DFT results

Compound & Space group & Functional & Result \\
\hline
Hf$_{2}$Ni$_{4}$GaAl & P$\bar{3}$m1, trigonal & r2SCAN & colour CIELAB (L*) 71; colour CIELAB (a*) -1; colour CIELAB (b*) -3; colour CIELAB (C*) 3 \\
CaYbBr$_{4}$ & C2/m, monoclinic & HSE06 & calculated band gap 3.29 eV \\
Nb2VO6 & P42/mnm & r2SCAN+U & mean Bader basin volume (Nb) 9.1 Å³; mean Bader basin volume (V) 9.3 Å³; mean Bader basin volume (O) 12.8 Å³ \\
PdMo(NH$_{3}$)$_{4}$O$_{4}$ & I4$_{1}$/amd, tetragonal & r2SCAN+rVV10 & gap slope with pressure 34.4 meV/GPa; calculated gap slope with log volume -1.10 eV; calculated least direct gap slope with log volume -1.21 eV; hydrostatic bulk modulus 31.8 GPa \\
tungsten digermanide & I4/mmm, tetragonal & r2SCAN & unscreened plasma energy of free electrons 2.95 eV; least unscreened plasma energy over polarisations 2.67 eV; lowest plasmon 20.90 eV; interband onset 0.95 eV; sunlight absorbed by an opaque piece 48 %; daylight through a 10 nm film 11 % \\
Cs3Na2UCl9 & P-3m1 & r2SCAN+U & magnetisation 0.048 T \\
ZrAsTe & Immm, orthorhombic & r2SCAN & resistivity times mean free path along worst axis 173 ×10⁻¹⁶ Ω m² \\
TaNb$_{5}$ & Cmmm, orthorhombic & r2SCAN & electrons per atom (filled shells, Ta 5d) 3.9; band centre from the Fermi level (filled shells, Ta 5d) -1.65 eV; electrons per atom (filled shells, Nb 4d) 4.3; band centre from the Fermi level (filled shells, Nb 4d) -1.65 eV \\
CaInSb & I4/mmm, tetragonal & HSE06 & calculated band gap 0.00 eV \\
Ti4MoC4N & R-3m & r2SCAN & mean Bader basin volume (Ti) 7.7 Å³; mean Bader basin volume (Mo) 10.8 Å³; mean Bader basin volume (C) 11.7 Å³; mean Bader basin volume (N) 11.7 Å³ \\
Tl2MnGeTe4 & I-42m & r2SCAN+rVV10 & energy above hull 0.0 meV/atom; cohesive energy 3.12 eV/atom; density 7.01 g/cm³; formation energy with spin-orbit coupling -0.300 eV/atom \\
Fe$_{2}$As$_{3}$S & Pm, monoclinic & r2SCAN & plasma frequency 2.05 eV; rms Fermi velocity 3.67 ×10⁵ m/s; resistivity times mean free path 45.4 ×10⁻¹⁶ Ω m²; lowest plasma frequency 1.10 eV; highest plasma frequency 3.07 eV; resistivity times mean free path along best axis 20.4 ×10⁻¹⁶ Ω m² \\